HISS predicts that C_i near the interface of nitrided SiO2 with polar-face 4H-SiC (5.6 Å into the amorphous SiO2 from interface 2, the C face, (000-1), of 4H-SiC against nitrided SiO2, bonded to 2 O + 1 Si at charge +2, bonded to 1 O + 2 Si at charge -2, Fermi level at the VBM of 4H-SiC, against graphite) (remark: one site in one model; includes a wider rearrangement of the stack; its rebonding leaves an atom further out short of a bond; involves a charge that breaks a bond of the interface's own; not converged with the cell's size; not checked against measurements) has an E_form(q = -2) of 10.75 eV.

rev-vdW-DF2//r2SCAN+rVV10 predicts that the etch step (*Ge)SiHF2 + HF(g) + H2O(g) → *GeH + H2O(g) + SiHF3(g) (HF breaking the last Si-Ge back bond, with H2O as the proton's relay) on Ge(111) with a single hydrogen atom chemisorbed on each first-layer germanium atom (1.25 nm² surface cell) (remark: not checked against measurements) has a total binding energy of the two coadsorbed reactants relative to the free molecules and surface (negative if bound) of -0.74 eV.

PBEsol ΔSCF on r2SCAN+rVV10 geometries gives a C atom (bonded to 3 H and C; one of 4 alike) of intact adsorbed (di-sec-butylamino)silane on bare Cu(111) (coverage 1.14 per nm²) (remark: not checked against measurements; the hole is probably overscreened in this small cell) a core-level C 1s binding-energy shift (relative to C bonded to 3 H and C in gaseous SiH3(NsBu2), a mean over 4 such atoms, after adding the adsorbate-free surface's work function) of -0.38 eV.

dielectric-dependent r2SCAN hybrid on r2SCAN geometries gives Sc on Al's site at the threading screw (c-type) dislocation in AlN [P63mc] (Burgers vector [0001], line along [0001], lowest core structure found, one defect per 10.0 Å of line) (remark: the same calculation in r2SCAN missed its lab check in Si) an E_b to the dislocation (q = 0, E_b > 0 attractive) of 2.56 eV.

r2SCAN+rVV10 gives the monoclinic P21/c structure of HfO2 doped with lanthanum on 12.5% of the cation sites, compensated by vacancies on 3.12% of the O sites, the dopants filling adjacent cation planes in turn normal to the a axis of the polar phase (Hf28La4O62 periodic cell, no epitaxial constraint, relaxed lattice) an effective coordination of La atoms of 6.3, an average bond length of La of 2.405 Å, an effective coordination of Hf atoms of 6.4, an average bond length of Hf of 2.119 Å, an effective coordination of O atoms of 3.2 and an average bond length of O of 2.133 Å.

harmonic transition-state theory on optB88-vdW//rev-vdW-DF2 gives the reaction Rh(EtCp)(cod)* → Rh(EtCp)* + cod* on Rh(111) precovered with 7.6 O per nm² (1.57 nm² cell, cod: 1,5-cyclooctadiene) (remark: the same calculation in rev-vdW-DF2 missed its lab check on clean surfaces' barriers; includes a transfer of charge that depends on the cell, and is probably overstated; the layer has a lower arrangement that the search missed; the search may have missed a lower arrangement of the layer; the path may rise further; only an estimate, as no saddle converged; may be too fast, as any rise to the separated fragments isn't counted) a 200 °C forward rate constant, log10(k/s⁻¹) of -0.4, a 300 °C forward rate constant, log10(k/s⁻¹) of 2.0 and a 400 °C forward rate constant, log10(k/s⁻¹) of 3.7.

r2SCAN+rVV10 on rev-vdW-DF2 geometries predicts that an ordered monolayer of the carboxylic acid C12H25NO2 (R-COOH → RCOO* + H*, R = 11-aminoundecyl, H* on a surface anion) on bare GaN(10-10) (4.06 molecules per nm², 2 per cell) (remark: this kind of calculation missed its lab check; such changes were mostly too negative) has a ΔWF upon coating (vacuum-level offset, band bending not included) of -0.82 eV.

PBEsol (partly with r2SCAN force constants) + T-matrix and Boltzmann transport gives interstitial Ni in beta-Ga2O3 [C2/m] (charge +2, 2 unpaired electrons, no free-carrier scattering, averaged over directions) (remark: the same calculation in r2SCAN missed its lab check on dopants that give free carriers; the defect's scattering is probably a little low; leaves out scattering by the defect's spin or reorientation) a lattice thermal conductivity at 300 K for a defect concentration of 1 × 10¹⁷ cm⁻³ of 17.0 W/m-K, a κ_ph (T = 300 K, n_def = 1 × 10¹⁸ cm⁻³) of 16.9 W/m-K, a phononic thermal conductivity at 300 K with 1 × 10¹⁹ defects per cubic centimetre of 16.3 W/m-K, a phonon thermal conductivity at 300 K and a defect density of 1 × 10²⁰ cm⁻³ of 12.8 W/m-K and a lattice thermal conductivity at 300 K for a defect concentration of 1 × 10²¹ cm⁻³ of 6.82 W/m-K.

harmonic transition-state theory on optB88-vdW//rev-vdW-DF2 gives the dissociation step Ni(CH2CHCH2)2(ad) → Ni(CH2CHCH2)(ad) + CH2CHCH2(ad) on Al/Ni-terminated NiAl(110) precovered with 22.4 × 10¹⁴ Ni atoms/cm² (surface cell area 0.94 nm²) (remark: the same calculation in rev-vdW-DF2 missed its lab check on clean surfaces' barriers; the surface itself rearranges; the layer rearranges into a higher form than its reference, and a lower one may exist; an adsorbed state may be short-lived; the barrier may be too high, as the path starts above the reactants' lowest state; the saddle has no imaginary mode on a rigid slab; the saddle is mainly another motion than the bond's breaking; may be too fast, as any rise to the separated fragments isn't counted) a 200 °C forward rate constant, log10(k/s⁻¹) of 7.9, a 300 °C forward rate constant, log10(k/s⁻¹) of 8.7 and a 400 °C forward rate constant, log10(k/s⁻¹) of 9.2.

HSE06 on r2SCAN geometries predicts that a Zn atom (bonded to 4 O; 2.73 Å from the defect) at an O vacancy with one H 2.8 Å away (charge -1; as H on metal; the missing O was bonded to 1 In, 1 Ga and 2 Zn; the metals nearest to the vacant site are Ga at 1.5 Å, In at 1.8 Å, Zn at 2.7 Å, Zn at 2.9 Å and Zn at 3.0 Å) in amorphous In-Ga-Zn oxide (In:Ga:Zn = 3:1:2) (remark: such values missed their lab check; a learned potential made the glass; it may ionize in a larger cell; metals trap two of the electrons, and in HSE06 such forms are almost never as stable as charge +1) has a C_Q(⁶⁷Zn) of 46.5 MHz.

r2SCAN+rVV10 predicts that a freestanding (110)-oriented rutile TiO2 (P42/mnm) film 6 cation layers thick (2×1 surface cell, unpassivated surfaces, 1 La_Ti and 1 F_O co-doping per 38 Å² supercell, dopants in the central layers of the slab) (remark: not checked against measurements; the k-mesh can miss a band edge) has an ionization energy of the surface with the higher vacuum level of 7.75 eV, an IE (lower-E_vac face) of 6.21 eV, an electron affinity E_ea of the termination with the higher vacuum energy of 6.51 eV, an electron affinity (EA) on the lower-vacuum-level side of 4.96 eV and a calculated band gap (counting any surface states) of 1.25 eV.

HSE06 ΔSCF on r2SCAN+rVV10 geometries gives a Cl atom (in Cl3Hf; bonded to Hf; Cl-Hf 2.30 Å; one of 2 alike) of the adsorbed product of the step HfCl4 → HfCl3* + Cl* on bare α-quartz SiO2(0001), closed by siloxane bridges (coverage 0.70 per nm²) (remark: its lab check passed, but had no case like this; the product may have lower forms) a Cl 2p3/2 core-level binding energy (CLBE, from the surface's pre-adsorption vacuum level, aligned to one measured peak) of 204.58 eV.

r²SCAN gives the gallium–hydrogen complex (Ga_As–H_i) in zincblende gallium monoarsenide [F-43m] (spin magnetic moments of 1 and 0 μB in charge states 0 and -1, respectively) (remark: such energies were too low in their lab check) a vertical emission energy for radiative capture of an electron by the defect in charge state 0 of 0.48 eV and a vertical photoionization energy for hole emission from charge state 0 of 0.48 eV.

ωB97X-D3(BJ) predicts that the reactant complex of the gas-phase oxidative addition Rh(Me-amd)(CO) + CH3CH2I → Rh(Me-amd)(C2H5)I(CO) (singlet; Me-amd: N,N'-dimethylacetamidinate) has a length of the C–I bond that is cleaved in the reaction of 2.14 Å, a Mayer bond order of the reaction's scissile C–I bond of 0.99, a separation of the rhodium and carbon atoms between which the reaction forms a bond of 3.59 Å, a Mayer bond order of the Rh–C bond formed in the reaction of 0.00, a separation of the rhodium and iodine atoms between which the reaction forms a bond of 2.59 Å and a Mayer bond order of the Rh–I bond formed in the reaction of 0.58.

TASK predicts that nitrogen vacancy near the Al2O3/GaN(0001) interface (interface 1 (Al2O3 on Ga-polar GaN(0001)), 1.5 Å into the GaN) (remark: one site in one model; a metastable level in HSE06; the defect moves or rebonds away from this site; includes a wider rearrangement of the stack; a lower state of another sort isn't counted; the same calculation in HSE06 missed its lab check) has a +3/+2 CTL relative to the GaN VBM of 1.40 eV.

r2SCAN-D4//ωB97X-D3(BJ) predicts that the gas-phase ion-pair formation e⁻ + Hf(NMe2)(OH) → Hf(OH)⁻ + NMe2⁺ (rearranged) + e⁻ (remark: not checked against measurements) has a thermodynamic threshold energy at 0 K of 9.43 eV.